Tl5Te2I [I4/mcm] | r2SCAN meta-GGA | volume per atom: 36.0 Å3/atom
scheelite-type GdNaO8W2 [I-4] | r2SCAN+U | volume per atom: 12.9 Å3/atom